First-principles data

We ran PBEsol on a neutral vacancy on the In sublattice (site 1 of 2) in AlIn₃Cu₄O₈ in C2/m (32 atoms/cell) and found that its calculated maximum gap around the Fermi energy is 0.932 eV and its calculated electronic gap between occupied and empty levels is 0.000 eV.
We ran HSE06 on Ge substituting for Si (site 3 of 4) in SiO2 in P21/c (1 in 16) and found that its calculated maximum gap around the Fermi energy is 7.348 eV and its calculated electronic gap between occupied and empty levels is 7.348 eV. When undoped SiO2 (amorphous) is measured, the band gap is 8.8 eV (photoconductivity threshold taken as the gap).
We ran HISS on substitutional Ti on the Zr site in Zr₂La₂O₇ in Fd-3m (substituted fraction x = 1/8) and found that its calculated maximum gap around the Fermi energy is 6.082 eV and its calculated electronic gap between occupied and empty levels is 6.082 eV.
When a neutral vacancy on the O sublattice (next to 2 Ga and 1 Ge) in Ga₂Sc₂GeO₈ in C2/m (26 atoms/cell) is calculated with HSE06, the calculated maximum gap around the Fermi energy is 2.400 eV and the calculated electronic gap between occupied and empty levels is 2.400 eV.
When SrBaNCl in R3m is calculated with HSE06, the calculated maximum gap around the Fermi energy is 2.532 eV and the calculated electronic gap between occupied and empty levels is 2.532 eV.
When GaInScN₃ in Cc is calculated with HSE06, the calculated maximum gap around the Fermi energy is 3.330 eV and the calculated electronic gap between occupied and empty levels is 3.330 eV.
We ran HSE06 on substitutional Te on the Se site (site 1 of 2) in Ba₄SSe₃ in Pmmm (doped with 8.33% tellurium) and found that its calculated maximum gap around the Fermi energy is 2.761 eV and its calculated electronic gap between occupied and empty levels is 2.761 eV.
When a neutral vacancy on the F sublattice (site 1 of 2) in VLiF₆ in C2/m (32 atoms/cell) is calculated with HSEsol, the calculated maximum gap around the Fermi energy is 2.551 eV, the calculated electronic gap between occupied and empty levels is 1.138 eV, the net magnetic moment of the simulation cell (spin only) is 1 μB and the maximum site-projected spin moment is 0.790 μB.
When Co₃CrMg₂S₈ in R-3m is calculated with HSE06 (remark: not the ground state), the calculated maximum gap around the Fermi energy is 1.860 eV, the calculated electronic gap between occupied and empty levels is 1.860 eV and the maximum site-projected spin moment is 2.913 μB.
We ran HSE06 on a nanosheet of Pt₂S₃Se and found that its calculated maximum gap around the Fermi energy is 2.397 eV and its calculated electronic gap between occupied and empty levels is 2.397 eV.
When Al₅P₂Sb₃ in R3m is calculated with SCAN+rVV10, the calculated maximum gap around the Fermi energy is 0.675 eV and the calculated electronic gap between occupied and empty levels is 0.675 eV.
When substitutional Sn on the Pb site (site 4 of 4) in Pb₈S₇Se in Cmmm (doped with 6.25% tin) is calculated with HSE06, the calculated maximum gap around the Fermi energy is 0.649 eV and the calculated electronic gap between occupied and empty levels is 0.649 eV.
We ran PBEsol on substitutional P on the Se site (site 2 of 5) in ZnCd₇Se₅Te₃ in Pm (substituted fraction x = 1/10) (remark: doubtful: the moment doesn't fit the electron count, so bands are partly filled on this k-mesh) and found that its calculated maximum gap around the Fermi energy is 0.311 eV and its calculated electronic gap between occupied and empty levels is 0.000 eV.
We ran HSE06 on In substituting for Sn (site 2 of 2) in SrCa3Sn4O12 in Pm (1 in 8) and found that its calculated maximum gap around the Fermi energy is 3.449 eV, its calculated electronic gap between occupied and empty levels is 0.198 eV, its net magnetic moment of the simulation cell (spin only) is 1 μB and its maximum site-projected spin moment is 0.394 μB.
When AsSBr in P2₁/m is calculated with r2SCAN+D3(BJ), the calculated maximum gap around the Fermi energy is 1.429 eV and the calculated electronic gap between occupied and empty levels is 1.429 eV. In experiments on AsSBr (phase not stated), the band gap is 2.5 eV (thermal gap from conductivity, conductivity versus temperature).
We ran HSE06 on substitutional Zr on the Mo site (site 2 of 2) in alpha-MoNiO₄ (substituted fraction x = 1/4) and found that its calculated maximum gap around the Fermi energy is 1.894 eV, its calculated electronic gap between occupied and empty levels is 1.894 eV, its net magnetic moment of the simulation cell (spin only) is 6 μB and its maximum site-projected spin moment is 1.737 μB. Experimentally, undoped MoNiO4 (C2/m) has an optical gap of 2.81 eV (powder, UV-Vis diffuse reflectance).
We ran B1WC on Ga₂Ag₂Se₃Po in C2 and found that its calculated maximum gap around the Fermi energy is 0.894 eV and its calculated electronic gap between occupied and empty levels is 0.894 eV.
When SrAsH in R3m is calculated with PBEsol, the calculated maximum gap around the Fermi energy is 0.456 eV and the calculated electronic gap between occupied and empty levels is 0.456 eV.
When a neutral H vacancy (site 1 of 2) in ZnP2O4H4 in Pmma (44-atom cell) is calculated with HSE06+D3(BJ), the calculated maximum gap around the Fermi energy is 2.978 eV, the calculated electronic gap between occupied and empty levels is 2.978 eV, the net magnetic moment of the simulation cell (spin only) is 1 μB and the maximum site-projected spin moment is 0.269 μB.
We ran HSE06 on a neutral Se-on-S antisite defect in Li₄SSe in P4/mmm (48 atoms/cell) and found that its calculated maximum gap around the Fermi energy is 3.821 eV and its calculated electronic gap between occupied and empty levels is 3.821 eV.
We ran B3PW91 on Nb substituting for Sc in wolframite-type ScTaO4 in P2/c (1 in 4) and found that its calculated maximum gap around the Fermi energy is 3.514 eV, its calculated electronic gap between occupied and empty levels is 1.769 eV, its net magnetic moment of the simulation cell (spin only) is 2 μB and its maximum site-projected spin moment is 1.418 μB.
We ran HSE06 on substitutional Ag on the Pb site (3-fold site) in minium (Pb₃O₄) (substituted fraction x = 1/12) and found that its calculated maximum gap around the Fermi energy is 1.462 eV, its calculated electronic gap between occupied and empty levels is 1.462 eV, its net magnetic moment of the simulation cell (spin only) is 1 μB and its maximum site-projected spin moment is 0.464 μB. Experiment gives undoped Pb3O4 (red lead, P42/mbc) a band gap of 2.14 eV.
When TiIn₂O₅ in Cmcm is calculated with DD-r2SCANH, the calculated maximum gap around the Fermi energy is 5.079 eV and the calculated electronic gap between occupied and empty levels is 5.079 eV.
When cubic Laves phase Al₂Pu is calculated with HSE06, the calculated maximum gap around the Fermi energy is 0.237 eV, the calculated electronic gap between occupied and empty levels is 0.237 eV and the maximum site-projected spin moment is 5.198 μB. In the lab, Al2Pu (Fd-3m) shows a band gap of 0 eV (MgCu2 type, metallic, no gap).